Simulation summary

When free carriers (electrons) in K2Se2 (space group P-62m) is calculated with r2SCAN with spin–orbit coupling (remark: The undoped crystal's own electrons and holes change the coefficient by 10 μV/K or more up to 10¹⁸ per cm³ at 900 K, and the second set's often at heavier doping and lower temperature too. Those values hang on the gap, and on giving electrons and holes the same relaxation time. r2SCAN usually makes a gap too narrow. HSE06 gives these bands a gap of 1.54 eV), the Seebeck coefficient at 900 K (doping 1e+18 per cm³) is -588 μV/K, the Seebeck coefficient at 900 K (doping 1e+19 per cm³) is -497 μV/K, the Seebeck coefficient at 900 K (doping 1e+20 per cm³) is -306 μV/K and the Seebeck coefficient at 900 K (doping 1e+21 per cm³) is -129 μV/K.
When BaH2SiP4O14 (space group P-1) (300 K) is calculated with r2SCAN meta-GGA, the lattice thermal conductivity (a) is 3.6 W/(m K), the lattice thermal conductivity (b) is 2.9 W/(m K) and the lattice thermal conductivity (c) is 1.6 W/(m K).
When AgPd2(PO4)2 (space group Fddd) is calculated with r2SCAN meta-GGA, the mean phonon frequency (Ag) is 115 cm-1, the mean phonon frequency (Pd) is 192 cm-1, the mean phonon frequency (P) is 603 cm-1 and the mean phonon frequency (O) is 507 cm-1.
When Ga7AlAs8 (space group F-43m) is calculated with r2SCAN with spin–orbit coupling, the undoped carriers of each sign (600 K) is 6.1e+14 per cm³ and the undoped carriers of each sign (900 K) is 3.5e+16 per cm³.
We ran r2SCAN meta-GGA on YNiAl4 (space group Cmcm) and found that its highest phonon energy is 52 meV.
When IrGeP (space group Pmn21) (300 K) is calculated with r2SCAN meta-GGA, the median free path (heat carriers) is 100 nm, the median speed (heat carriers) is 2.8 km/s and the median lifetime (heat carriers) is 34 ps.
We ran r2SCAN meta-GGA on In5S5Br (space group Pmn21) (300 K) and found that its lattice thermal conductivity is 0.59 W/(m K), its isotopically pure lattice thermal conductivity is 0.59 W/(m K), its lattice thermal conductivity in 100 nm grains is 0.54 W/(m K), its lattice thermal diffusivity is 0.37 mm²/s, its isochoric heat capacity is 1.57 MJ/(m³ K) and its heat capacity weighted anharmonic linewidth percent of frequency is 5.2.
We ran r2SCAN+rVV10 on BiSiSe3 (space group R-3) (at 300 K) and found that its median speed (heat carriers along the worst direction) is 1.1 km/s and its median lifetime (heat carriers along the worst direction) is 62 ps.